hybrid DFT (HSE06) gives V_N near the Al$_{2}$O$_{3}$/GaN(0001) interface (0.9 Å into the GaN from interface 2 (N-face (000-1) GaN against Al$_{2}$O$_{3}$), site bonded to 1 Al + 3 Ga) (remark: one site in one model; a metastable level; not converged with the cell's size; this method missed its lab check; includes rebonding) an optical (vertical) defect level for charge +3 → +2, referenced to the valence band edge of GaN of 1.89 eV, a reorganisation energy released in charge state +2 after vertical charge transition from +3 of 1.06 eV, an optical (vertical) defect level for charge +2 → +3, referenced to the valence band edge of GaN of -0.19 eV, a reorganisation energy released in charge state +3 after vertical charge transition from +2 of 1.02 eV and a mass-weighted atomic displacement on charge capture or emission, ΔQ (+3/+2) of 4.7 amu^½ Å.